Computed values

1. rutile TiO2 (P42/mnm), Tc on Ti's site, net spin 0 μB at charge +3 and 1 μB at charge +2: r²SCAN (remark: depends on the cell's size; the host also self-traps holes; such barriers missed their lab check, and real ones can be far lower) classical capture barrier from the configuration-coordinate curves (hole capture at charge +2) 0.00 eV, Marcus capture barrier (hole capture at charge +2) 0.00 eV
2. 1T-hafnium(IV) sulfide (P-3m1, No. 164), Pd interstitial defect: r²SCAN+rVV10 with HSE06 band edges (remark: a lower state may be missing; less sure for a partly filled d or f shell; a charge may not be stable) transition level above valence band (+2/+1) 0.68 eV, transition level below conduction band (+2/+1) 1.18 eV, transition level above valence band (+1/0) 0.74 eV, transition level below conduction band (+1/0) 1.11 eV
3. single W adatom on Cu(100) with 0.25 ML Au substituted into the top layer: GGA-PBEsol (remark: the same calculation in r2SCAN+rVV10 missed its lab check on metal adatoms; the adatom is metastable, as it's lower once it enters or rearranges the surface; the adatom is partly embedded, or the surface buckles under it; functionals disagree on its spin; the added element's arrangement is assumed) adsorption energy from the free atom (negative if bound) -4.051 eV
4. initially adsorbate-free p(2×2) asymmetric-dimer Si(100) slab with F added at an areal density of 8.5 nm⁻², one impact of a neutral 25 eV Ar atom, incident along the normal, aimed at a point 0.1 Å from the highest Si atom, on a line that passes 0.78 Å from F 1.4 Å above the top and 0.10 Å from Si at the top, slab at 0 K, depths below the host's highest atom, negative above it: r²SCAN molecular dynamics (remark: one trajectory, not a mean) distance from the projectile to its nearest atom (at 93.5 fs) 2.95 Å, distance from the projectile to its nearest atom (at 178.2 fs) 2.89 Å, distance from the projectile to its nearest atom (at 262.2 fs) 2.73 Å, distance from the projectile to its nearest atom (at 387.8 fs) 3.07 Å, distance from the projectile to its nearest atom (at 471.2 fs) 3.49 Å
5. amorphous SiO2 with 4.1 OH per nm², band of the bend of OH bonded to Si (the higher in wavenumber of 2 such; one mode per cell) at the reacting site after the step O-H* + O-Hf(OH)3* → (O)2Hf(OH)2* + H2O (earlier: HfCl4 binds at O-H and loses Cl as HCl, then H2O replaces the grafted group's Cl with OH, releasing HCl (three times)), 1.5 nm² cell: GGA-PBEsol (remark: not checked against measurements; one small patch, and a learned potential made the glass; the product may have lower forms; rough, from few k-points) infrared intensity (per cell, summed over both in-plane directions) 98 km/mol
6. bare Co(0001), C atom (bonded to 3 H and C) of intact adsorbed BuOH, coverage 1.19 per nm²: r²SCAN ΔSCF on r²SCAN+rVV10 geometries (remark: its lab check passed, but had no case like this; the hole is probably overscreened in this small cell) core-level C 1s binding energy (from the Fermi level, calibrated to one measured line) 284.75 eV
7. HfSiO4 (I41/amd), N on O's site, net spin 1 μB at charge +2 and 0 μB at charge +1, in a metastable form at charge +2: DD-r²SCAN (remark: one charge is never the lowest (negative U); the same atoms are lower as another defect; the spin is unsure) transition level above valence band (+2/+1) 1.74 eV, transition level below conduction band (+2/+1) 6.85 eV
8. gaseous S(NH2)2, name: diamidosulfur: binary-encounter-Bethe (BEB) theory on G0W0 levels//ωB97X-D3(BJ) (remark: not checked against measurements) total electron-impact ionization cross section at 70 eV 9.56 Å², total electron-impact ionization cross section at 100 eV 9.22 Å², total electron-impact ionization cross section at 200 eV 7.24 Å², total electron-impact ionization cross section at 500 eV 4.21 Å², total electron-impact ionization cross section at 1000 eV 2.54 Å²
9. surface step SiI3OC(CH3)(CHC(CH3)(O))* → acac* + SiI3* on the Co/Si-terminated CoSi2(110) surface, acac: acetylacetonate: harmonic transition-state theory on RPBE//rev-vdW-DF2 (remark: a lower path, on which other bonds change too, may exist) log10 of the backward rate constant in s⁻¹ (300 °C, per site at unit coverages) -3.4, log10 of the reaction probability per collision from the gas (300 °C) -14.4
10. NiSi (nickel monosilicide) (Pnma, No. 62), freestanding (100) thin film (t = 1.28 nm), 20 atomic layers, both faces Si-terminated and cut 0.87 Å above the next Ni layer, with 5.4 F atoms/nm² adsorbed in an ordered layer on the top face: r²SCAN (remark: not checked against measurements) adsorption energy per F atom (against ½ F2, negative if bound, without zero-point energy) -4.39 eV
11. am-Ga2O3, O atom (neighbours Ga at 1.77 Å (which has 4 O), Ga at 1.90 Å (5 O), Ga at 1.97 Å (6 O); 2.58 Å from the defect) at interstitial H (charge -1; as H on metal; nearest metals Ga at 1.6 Å, Ga at 2.0 Å, Ga at 3.1 Å, Ga at 3.6 Å and Ga at 3.6 Å): LAK ΔSCF on r²SCAN geometries (remark: not checked against measurements; a learned potential made the glass; usually not the lowest form at this charge; without the cell's charged background, about 0.2 eV higher per unit of positive charge) core-level O 1s binding-energy shift (relative to its element's mean in the defect-free film) -0.57 eV
12. PH3 adsorbed on fluorinated α-Al2O3(1-102) with 8.2 terminal F and 8.2 bridging F per nm², coverage 0.82 per nm², intact: ωB97M-V//r²SCAN+rVV10 (remark: not checked against measurements; the surface is metastable, as it has a lower form; a bond of the surface opens) adsorption energy (negative if bound) -0.61 eV
13. amorphous In-Ga oxide (In:Ga = 3:1), In atom (bonded to 6 O; 3.63 Å from the defect) at interstitial H (charge -1; as H on metal; nearest metals Ga at 1.7 Å, In at 2.3 Å, Ga at 2.9 Å, Ga at 3.2 Å and In at 3.3 Å): r²SCAN (remark: such values missed their lab check, which had only other elements; a learned potential made the glass; usually not the lowest form at this charge) quadrupole coupling C_Q of ¹¹⁵In 129 MHz, field-gradient asymmetry η 0.16
14. a-SiBCN containing 8 at.% H (Si28B24N54C8H10 cell), reaction B-C + CH3OH → B-OCH3 + H-C of one molecule with one B-C bond, at the bond with the lowest transition state found: rev-vdW-DF2 on r²SCAN+rVV10 geometries (remark: barely checked against measurements; the glass is a bond-switching model; this glass's gap and easiest reactions may be those of defects; probably about 0.2 eV too low, to judge by coupled cluster on molecules; the molecule may have easier ways to react) activation barrier (from the molecule's lowest state beside the bond) 1.61 eV
15. abstraction AlCl3(g) + GeH3(g) → AlCl2(g) + GeH3Cl(g): PBE0-D3(BJ)//ωB97X-D3(BJ) (remark: the same calculation in ωB97M-V missed its lab check on activation energies; the saddle lies below the separated products) activation enthalpy at 298 K (from separated reactants, doublet path) 52.4 kJ/mol
16. MFM capacitor at V = 0 (film: Pca21 HfO2 (001), both electrodes: W (110)), 8 cation planes thick, bcc W strained to fit the film, abrupt single-domain model, polarization counted from cubic fluorite, with 1/2 O removed and 1/2 N added for each outermost cation at its top interface, polarized toward the top interface: r²SCAN+rVV10 (remark: not checked against measurements; includes any change in the interface's reconstruction) energy change from the stoichiometric interface (relative to O2 and N2 at 0 K, uncorrected) 2.22 eV per O replaced
17. bare Au(111), ordered monolayer of the thiol C11H22S (R-SH → RS* + ½ H2, R = undec-10-enyl), 5.49 molecules per nm², 2 per cell: BEEF-vdW on rev-vdW-DF2 geometries (remark: not checked against measurements; without the herringbone reconstruction) work function of the uncoated surface 5.37 eV
18. 4H-SiC (P63mc), Sc on Si's site next to interstitial O, 4H polytype, charge +1, spin 1, on the quasi-cubic site of Si, about C1 symmetry, nucleus: Si with 4 C at 1.85 to 1.88 Å, 3.76 Å from the atom with the most spin: r²SCAN on HSE06 geometries (remark: the ground state is unsure; the isotropic part lacks core polarization) isotropic ²⁹Si hyperfine coupling a 10.2 MHz, axial ²⁹Si hyperfine coupling b (A∥ = a + 2b) -0.59 MHz
19. Ge(100)-(2×1) with coadsorbed SH and H (one pair per dimer, all SH along one edge of the dimer row), band of the Ge-S stretch of S bonded to Ge and Hf (mixed with the Hf-S stretch of S bonded to Ge and Hf; one mode per cell) at the reacting site after the step S-H* + HfCl4 → S-HfCl3* + HCl, 1.3 nm² cell: GGA-PBEsol (remark: the product may have lower forms) mean length of the stretching bonds 2.244 Å
20. GeSe2 in non-crystalline form, reaction Ge-Se + HF → Ge-F + H-Se of one molecule with one Ge-Se bond, at one 2.38 Å bond picked as typical, with the attacked Ge bonded to 4 Se, and the leaving Se to 2 Ge at an angle of 80° to the bond: transition-state theory on r²SCAN+rVV10 (remark: not checked against measurements; a learned potential made the glass; may be several orders of magnitude too high; no tunnelling or back reaction) log10 of the rate constant in s⁻¹ (once the molecule is beside the bond, 25 °C) -7.9, log10 of the rate per bond in s⁻¹ (in equilibrium with the gas at 1 bar, 25 °C) -8.5
21. CH3N(CH3)CH2CH2NCH2 adsorbed on Al-terminated Ni2Al3(10-11): optB88-vdW//rev-vdW-DF2 (remark: the same calculation in rev-vdW-DF2 missed its lab check on binding energies) harmonic free energy of adsorption at 10 Pa (200 °C) -1.64 eV, harmonic free energy of adsorption at 10 Pa (300 °C) -1.32 eV, harmonic free energy of adsorption at 10 Pa (400 °C) -1.00 eV
22. reaction Rh(C2H4)2(Cp)* → Rh(C2H4)2* + (Cp)* on Rh(111) precovered with 5.1 H per nm², 1.57 nm² cell: harmonic transition-state theory on r²SCAN+rVV10//rev-vdW-DF2 (remark: the same calculation in rev-vdW-DF2 missed its lab check on clean surfaces' barriers; the path may rise further; any barrier to entering the layer is left out; only an estimate, as no saddle converged; the slab's lower magnetic state isn't used; may be too fast, as any rise to the separated fragments isn't counted) log10 of the reaction probability per collision from the gas (300 °C, if the layer doesn't block it) 0.0
23. non-crystalline Ga-Zn oxide of metal composition Ga:Zn = 2:1, Zn atom (bonded to 4 O; 3.61 Å from the defect) at an O vacancy (charge 0; the missing O was bonded to 2 Ga and 1 Zn; nearest metals Ga at 1.7 Å, Zn at 1.7 Å, Ga at 2.4 Å, Ga at 3.2 Å and Ga at 3.5 Å): LAK on r²SCAN geometries (remark: such values missed their lab check; a learned potential made the glass) quadrupole coupling C_Q of ⁶⁷Zn -17.3 MHz
24. AlN(10-10) surface with every top-layer Al capped by one OH and every top-layer N capped by one H, reaction O-H* + Ti(NMe2)4 → O-Ti(NMe2)3* + HNMe2 (first ligand exchange), 0.93 nm² cell: RPBE//r²SCAN+rVV10 (remark: not checked against measurements) adsorption energy before reaction (negative if bound) 1.20 eV
25. the reaction Pt(CH3)2(cod)(g) + 20 N2O(g) → Pt(s) + 10 CO2(g) + 9 H2(g) + 20 N2(g), cod: 1,5-cyclooctadiene: CCSD(T) with measured sublimation enthalpies reaction enthalpy at 298 K -59.78 eV
26. clean (0001) surface of ruthenium, intact adsorbed ZnMe2, coverage 0.99 per nm²: r²SCAN on r²SCAN+rVV10 geometries (remark: at best metastable, as a reacted form is lower) work function with the adsorbate 4.36 eV
27. amorphous Ga-Zn oxide (Ga:Zn = 1:2), Ga atom (bonded to 4 O; 3.93 Å from the defect) at an O vacancy (charge +2; the missing O was bonded to 1 Ga and 2 Zn; nearest metals Zn at 1.8 Å, Ga at 1.9 Å, Zn at 2.2 Å, Ga at 3.1 Å and Zn at 3.4 Å): LAK on r²SCAN geometries (remark: such values missed their lab check; a learned potential made the glass; includes a lasting rearrangement of the glass) quadrupole coupling C_Q of ⁷¹Ga 12.8 MHz
28. outward hopping of P at the Sc termination of ScSi(010), axes c < a < b, 1.7 P atoms/nm², from its most stable site 2.15 to 4.3 Å deep to that on the surface: BEEF-vdW on rescaled rev-vdW-DF2 geometries (remark: not checked against measurements; run without spin, though it may be magnetic; the saddle leads to a state with a displaced host atom; not the effective barrier, as the route passes a lower minimum that would trap the atom) energy of the saddle point relative to the starting site (without zero-point energy) 0.85 eV
29. surface reaction Nb(CH3)3Cl2* + Si* ⟶ Nb(CH3)3Cl* + SiCl* over Si-terminated NbSi2(10-12) with 13.7 nm⁻² of preadsorbed Si, 1.53 nm² cell: harmonic transition-state theory on r²SCAN+rVV10//rev-vdW-DF2 (remark: the same calculation in rev-vdW-DF2 missed its lab check on clean surfaces' barriers; an adsorbed state may be short-lived; a ligand has nearly left the adsorbed molecule; the surface itself rearranges; the layer has a lower arrangement that the search missed; may be too fast, as any rise to the separated fragments isn't counted) log10 of the forward rate constant in s⁻¹ (200 °C, per site at unit coverages) 2.5, log10 of the forward rate constant in s⁻¹ (300 °C, per site at unit coverages) 4.2, log10 of the forward rate constant in s⁻¹ (400 °C, per site at unit coverages) 5.4
30. amorphous indium gallium zinc oxide with an atomic ratio of In:Ga:Zn = 1:1:2, Ga atom (bonded to 4 O; 3.22 Å from the defect) at two interstitial H from a split H2 (charge 0; as one H on metal and a hydroxyl; the metals nearest to either H are Zn at 1.6 Å, Zn at 2.5 Å, In at 2.6 Å, In at 2.6 Å and In at 2.8 Å): r²SCAN (remark: not checked against measurements; a learned potential made the glass; with the core hole its sign may differ) initial-state Ga 1s binding-energy shift (relative to its element's mean in the defect-free film) -0.08 eV, initial-state Ga 1s binding-energy shift (relative to the same atom without the defect) -0.14 eV
31. amorphous indium gallium zinc oxide with an atomic ratio of In:Ga:Zn = 2:1:3, O atom (bonded to 4 Zn; 2.99 Å from the defect) at an O vacancy (charge +2; the missing O was bonded to 1 In, 1 Ga and 2 Zn; nearest metals Zn at 2.1 Å, Zn at 2.3 Å, In at 2.4 Å, Ga at 2.4 Å and Zn at 3.3 Å): LAK on r²SCAN geometries (remark: such values missed their lab check; a learned potential made the glass) quadrupole coupling C_Q of ¹⁷O -1.71 MHz
32. A-lanthanum(III) oxide, complex formed by a La monovacancy and Hf replacing La, charge -1, spin 1/2, about C1 symmetry, nucleus: La with 7 O at 2.32 to 2.89 Å, 2.65 Å from the atom with the most spin: r²SCAN on HSE06 geometries (remark: this charge is never the stable one; not fully relaxed; the isotropic part lacks core polarization) isotropic ¹³⁹La hyperfine coupling a -10.9 MHz, axial ¹³⁹La hyperfine coupling b (A∥ = a + 2b) 1.30 MHz